crystal	space group	system	functional	remark	result
β-gallium(III) oxide	-	Ca–vacancy complex (Ca_Ga–V_O), on the Ga site with 4 O neighbours at a mean 1.84 Å and the O site with 3 Ga neighbours at a mean 1.91 Å, net spin 1 μB at charge +2 and 0 μB at charge +1, in a metastable form at charge +1	r²SCAN	one charge would lose its carrier to a band; such energies were too low in their lab check	vertical PL energy, conduction band electron captured by the defect at q = +2 2.10 eV
monoclinic HfO2	P21/c	Nb on Hf's site next to interstitial H, net spin 0 μB at charge 0 and 1 μB at charge -1	r²SCAN	the host also self-traps holes; such energies were too low in their lab check	vertical emission energy for radiative hole capture at charge state -1 2.74 eV; vertical optical ionization energy, hole to the valence band, initial charge state 0 4.42 eV
HfZrO4	Pc	Sc on Hf's site next to interstitial H, net spin 0 μB at charge 0 and 1 μB at charge -1	DD-r2SCAN	one charge is never the lowest (negative U); the host also self-traps holes; such values missed their lab check	vertical emission energy for radiative hole capture at charge state -1 4.61 eV
zinc-blende ZnSe	F-43m, cubic	vacancy on the Se sublattice (V_Se), net spin 1 μB at charge +1 and 0 μB at charge 0	DD-r2SCAN	one charge is never the lowest (negative U); such values missed their lab check	vertical PL energy, conduction band electron captured by the defect at q = +1 0.31 eV; vertical optical ionization energy, hole to the valence band, initial charge state +1 2.50 eV
rutile (titanium dioxide)	-	Ru-for-Ti substitution (Ru_Ti), net spin 1 μB at charge -1 and 0 μB at charge -2	HISS	depends on the cell's size; such values missed their lab check	vertical PL energy, conduction band electron captured by the defect at q = -1 0.08 eV; optical ionization energy (vertical) for electron detrapping from charge -2 1.38 eV
zinc-blende gallium arsenide	-	vacancy–H complex (V_As–H_i), net spin 0 μB at charge +2 and 1 μB at charge +1, in a metastable form at charge +1	DD-r2SCAN	one charge is never the lowest (negative U); such values missed their lab check	vertical PL energy, conduction band electron captured by the defect at q = +2 0.18 eV; optical ionization energy (vertical) for electron detrapping from charge +1 1.16 eV; vertical emission energy for radiative hole capture at charge state +1 0.19 eV; vertical optical ionization energy, hole to the valence band, initial charge state +2 1.17 eV
2H-aluminum nitride	-	Hf–vacancy complex (Hf_Al–V_N), net spin 1 μB at charge +3 and 0 μB at charge +2	HISS	the pair isn't bound at some charges; such values missed their lab check	vertical PL energy, conduction band electron captured by the defect at q = +3 4.53 eV; vertical optical ionization energy, hole to the valence band, initial charge state +3 2.09 eV
m-zirconium dioxide	-	C-for-O substitution (C_O), on the O site with 4 Zr neighbours at a mean 2.21 Å, net spin 1 μB at charge +1 and 0 μB at charge 0, in a metastable form at charge +1	r²SCAN	one charge is never the lowest (negative U); the host also self-traps holes; such energies were too low in their lab check	vertical emission energy for radiative hole capture at charge state 0 0.99 eV; vertical optical ionization energy, hole to the valence band, initial charge state +1 3.19 eV
A-type lanthana	-	Ni-for-La substitution (Ni_La), net spin 5 μB at charge +2 and 4 μB at charge +1	r²SCAN	the same atoms are lower as another defect; the spin is unsure; such energies were too low in their lab check	vertical PL energy, conduction band electron captured by the defect at q = +2 3.63 eV
cubic aluminum arsenide	-	Ti-for-Al substitution (Ti_Al), net spin 0 μB at charge +1 and 1 μB at charge 0	HSE	such energies were too low in their lab check	vertical PL energy, conduction band electron captured by the defect at q = +1 1.25 eV; optical ionization energy (vertical) for electron detrapping from charge 0 1.62 eV; vertical emission energy for radiative hole capture at charge state 0 0.47 eV; vertical optical ionization energy, hole to the valence band, initial charge state +1 0.83 eV
α-quartz SiO2	P3221	vacancy of Si next to interstitial H, net spin 1 μB at charge 0 and 0 μB at charge -1, in a metastable form at charge 0 and -1	HISS	such values missed their lab check	vertical PL energy, conduction band electron captured by the defect at q = 0 3.68 eV; optical ionization energy (vertical) for electron detrapping from charge -1 7.03 eV; vertical emission energy for radiative hole capture at charge state -1 1.94 eV; vertical optical ionization energy, hole to the valence band, initial charge state 0 5.29 eV
wurtzite zinc oxide	-	Mo-for-Zn substitution (Mo_Zn), net spin 0 μB at charge +4 and 1 μB at charge +3	HISS	an unsure charge correction; such values missed their lab check	vertical PL energy, conduction band electron captured by the defect at q = +4 1.56 eV; vertical optical ionization energy, hole to the valence band, initial charge state +4 1.90 eV